Calculated properties

Calculations on Cd1 O8 W2 Zn1 in #3 with DFT-PBEsol yield a lowest optical phonon frequency at Γ (imaginary shown as negative) of 72.40 1/cm.

Calculations on Pt3 Si7 in #229 with SevenNet-0 (machine-learned potential) yield a lowest optical phonon frequency at Γ (imaginary shown as negative) of -39.58 1/cm.

With MACE-MPA-0 (machine-learned potential), we obtain for Al2 Mo1 Ti1 in #47 a lowest optical phonon frequency at Γ (imaginary shown as negative) of 85.96 1/cm.

With DFT (LDA), we obtain for P in #64 (under biaxial strain of -0.5% in the (010) plane) a lowest optical phonon frequency at Γ (imaginary shown as negative) of 79.04 1/cm.

Calculations on Li1 Mg1 in #187 (under biaxial strain of +0.75% in the (10-10) plane) with CHGNet 0.3.0 (machine-learned potential) yield a lowest optical phonon frequency at Γ (imaginary shown as negative) of 111.0 1/cm.

With MACE-MPA-0 (machine-learned potential), we obtain for FeMn2PtNi4 in P4mm a lowest optical phonon frequency at Γ (imaginary shown as negative) of 103.5 1/cm.

With PET-OMAD-S (machine-learned potential), we obtain for Hf1 N2 Ti1 in #187 a lowest optical phonon frequency at Γ (imaginary shown as negative) of 184.2 1/cm.

Calculations on In3 La5 in #193 with PET-MAD-S 1.6 (machine-learned potential) yield a lowest optical phonon frequency at Γ (imaginary shown as negative) of -32.73 1/cm.

With PET-OMAD-S (machine-learned potential), we obtain for C2 Si1 Ti1 in #156 a lowest optical phonon frequency at Γ (imaginary shown as negative) of 50.26 1/cm.

Calculations on Mg1 O2 Zn1 in #26 (uniaxially strained by +1.6% along [100]) with PET-MAD-S 1.6 (machine-learned potential) yield a lowest optical phonon frequency at Γ (imaginary shown as negative) of 101.9 1/cm.

Calculations on S2 Zr1 in #137 with MACE-MPA-0 (machine-learned potential) yield a lowest optical phonon frequency at Γ (imaginary shown as negative) of 36.77 1/cm.

With PET-MAD-S 1.6+D3(BJ) (machine-learned potential), we obtain for a 2D sheet of As2 Te3 (uniaxial strain ε_xx = -1.5%, x ∥ shortest lattice vector) a lowest optical phonon frequency at Γ (imaginary shown as negative) of 22.13 1/cm.